Computed values

Compound & Symmetry & Case & Theory & Remark & Result \\
\hline
ordered Mg$_{0.2}$Cd$_{0.8}$Te & R3m, rhombohedral & - & r2SCAN+rVV10 & - & mean atomic volume 34.4 Å³ per atom \\
NaV$_4$O$_8$ & Cm, monoclinic & - & HSE06 hybrid DFT & - & largest atomic magnetic moment 1.48 μ_B; magnetisation μ$_{0M}$ 0.41 T; ferromagnetic stabilization energy relative to the lowest competing magnetic order 1 meV per magnetic atom \\
(0 0 1) Gd$_5$Pd$_2$Sb surface & I4/mcm, tetragonal & - & r2SCAN meta-GGA & - & electron work function 3.65 eV \\
Mg2AsN3 & Cmc21 & (001) surface & r2SCAN+rVV10 & may be polar & surface energy σ 1.95 J/m^2 \\
Ta$_2$Sb$_4$O$_{11}$ & P-1, triclinic & - & a learned potential, on slabs that it relaxed and DFT didn't & - & average surface energy of the equilibrium crystal shape from slabs relaxed with a machine-learned potential rather than DFT 0.583 J/m^2; fractional contribution of the dominant facet family to the Wulff surface area, using MLFF-relaxed rather than DFT-relaxed slabs 29 %; flatness of the Wulff polyhedron based on surface slabs relaxed only with a machine-learned force field 1.02; equilibrium morphology elongation (slabs optimised with an ML potential, not with DFT) 1.13; equilibrium morphology sphericity (slabs optimised by ML potential, not by DFT) 0.87 \\
(2 1 0) CsAgZrTe$_3$ surface & P2$_1$/m, monoclinic & - & r2SCAN+rVV10 & - & surface energy σ 0.38 J/m^2 \\
Rh$_2$HfSi & Fm-3m, cubic & - & r2SCAN meta-GGA & - & mean atomic volume 14.9 Å³ per atom \\
Mn3Ga2O8 & C2/m & - & r2SCAN meta-GGA & - & mass per unit volume 5.11 g cm⁻³; E$_{compound}$ − E$_{competing}$ phases 20 meV atom⁻¹; atomization energy per atom 4.98 eV per atom \\
cubic BaTiO3 & Pm-3m & (100) surface, against: water & band alignment (HSE06, as a correction to r2SCAN+rVV10) & from the mean of two faces 4.0 eV apart; the crystal distorts in a learned potential & HER driving force of conduction-band electrons at pH 7 from HSE06 1.62 eV; HSE06 driving force for water oxidation at pH 7 0.40 eV; HSE06 minimum band-edge margin for overall water splitting at neutral pH 0.40 eV \\
ZrAsSe & P4/nmm, tetragonal & - & r2SCAN meta-GGA & - & ΔE$_f$ -1.19 eV per atom \\
ScHf & Pmma, orthorhombic & - & r2SCAN meta-GGA & - & weighted surface energy γ̄ (Wulff shape) 1.62 J/m^2; percentage area of the main crystallographic form in the equilibrium habit 26 %; Wulff shape flatness 1.069; elongation of the Wulff shape 1.05; Wulff shape sphericity Ψ 0.96; formation energy ΔE$_f$ for a 5 nm crystallite 0.339 eV per atom \\
Sr$_2$Ni$_2$GeN & Immm, orthorhombic & - & r2SCAN+rVV10 & - & shear modulus G 40 GPa; E-modulus 104 GPa \\
chalcopyrite AgGaSe2 & I-42d & - & r2SCAN meta-GGA & - & net spin moment 0.00 μB/atom \\
CuFeO(PO$_4$) & Pnma, orthorhombic & - & r2SCAN+U & - & bulk modulus 152 GPa \\
Sc$_3$GaN & Pm-3m, cubic & - & r2SCAN meta-GGA & - & mass per unit volume 4.35 g cm⁻³; atomization energy per atom 5.23 eV per atom; N(E$_F$) 0.436 per eV per atom \\
Cs$_2$TeO$_2$F$_4$ & C2/m, monoclinic & - & r2SCAN+rVV10 & - & calculated E$_{gap}$ 3.90 eV \\